When Zr2Tl3Al3 in P-4m2 is calculated with PET-OMAD-S (machine-learned potential) (remark: without LO-TO splitting), the top optical phonon is 244 cm-1. We ran WC on ScLuSi2O7 in C2, No. 5 (shear strain of +3.6% between the [010] and [001] directions) and found that its mean electron mass is 2.07 m_e. When ordered Hg3P0.5Sb0.5 in P-6m2, No. 187 is calculated with SCAN, the density of states within about 0.2 eV of the Fermi level is 0.457 states/eV per atom. We ran r2SCAN meta-GGA on VNiCu in Imm2 (-1.5% uniaxial strain along [001]) (remark: doubtful: it includes the strain energy of another functional's geometry) and found that its energy relative to the unstrained cell is 3.138 meV/atom. When Ag2TlI3 in Cmcm, No. 63 is calculated with DFT (PBEsol), the bulk modulus is 17 GPa. We ran DFT (PBE) on AlHf6SiC4 in P-6m2, No. 187 (lattice parameters set to Ti6AlSiC4 values) and found that its mean distance to the nearest neighbour is 2.245 Å and its mean distance from the Hf site to its first shell of neighbours is 2.181 Å. When W2Mo2Ru3Rh in Pm (-3.6% uniaxial strain along [100]) is calculated with r2SCAN meta-GGA, the density of states within about 0.2 eV of the Fermi level is 0.770 states/eV per atom, the energy relative to the unstrained cell is 19.39 meV/atom and the uniaxial stress, positive in tension is -10.67 GPa. We ran DFT-LDA on MoNb2N3 in P-6m2, No. 187 (+3% [1-100] uniaxial strain) and found that its density of states within about 0.4 eV of the Fermi level is 0.386 states/eV per atom. We ran bond-order (force field) on Cd3Se2Te in Cmc21, No. 36 (-1.2% [100] uniaxial strain) (remark: without LO-TO splitting) and found that its top optical phonon is 224 cm-1. We ran SevenNet-0+D3(BJ) (machine-learned potential) on TaAs in I41md, No. 109 (under biaxial strain of -0.75% in the (001) plane) and found that its energy relative to the unstrained cell is 1.535 meV/atom and its mean in-plane stress, positive in tension is -1.867 GPa. We ran DFT (PBE) on PbZnSSe in P3m1 (at 6 GPa) and found that its mean electron mass is 0.66 m_e. When Nb3Zn in Pmm2 is calculated with DFT (PBEsol), the density is 8.491 g/cm³, the mean distance to the nearest neighbour is 2.649 Å, the lattice constant a is 2.649 Å, the lattice constant b is 4.787 Å, the lattice constant c is 5.306 Å and the mean distance from the Nb site to its 12 nearest neighbours is 2.891 Å. We ran PET-MAD-S 1.6 (machine-learned potential) on MoTi3Si3Ge in Pm, No. 6 ((001)-plane biaxial strain: +2%, cell clamped out of plane) and found that its energy relative to the unstrained cell is 10.36 meV/atom and its mean in-plane stress, positive in tension is 5.236 GPa. When RbN3 in P4/mmm, No. 123 is calculated with DFT (PBEsol), the calculated smallest direct gap is 3.704 eV. We ran PBE+SOC on Bi2O2Se in I4/mmm, No. 139 and found that its calculated smallest direct gap is 1.134 eV. When ordered Mg0.4Zn0.6O in Imm2, No. 44 is calculated with MACE-MPA-0 (machine-learned potential), the shear modulus (Hill average) is 44.55 GPa, the Young's modulus (Hill average) is 119.5 GPa, the Poisson's ratio (Hill average) is 0.341, the longitudinal speed of sound in a polycrystal is 6.494 km/s, the transverse speed of sound in a polycrystal is 3.191 km/s and the elastic Debye temperature is 461.9 K.